First-principles data

| Compound | Space group | System | Method | Result |
|---|---|---|---|---|
| trigonal GeSiC2 | P3m1, no. 156 | +3.6% biaxial strain in the (11-20) plane, other dimensions held | DFT (PBEsol) | minimum optical phonon frequency ω_min at the Γ point (imaginary modes negative) 201.0 cm⁻¹ |
| tetragonal K2HF | P4/mmm, no. 123 | - | DFT (PBEsol) | minimum optical phonon frequency ω_min at the Γ point (imaginary modes negative) 91.85 cm⁻¹; average electronic part of the relative permittivity 2.404; orientationally averaged refractive index in the long-wavelength limit 1.550; ne − no -0.010 |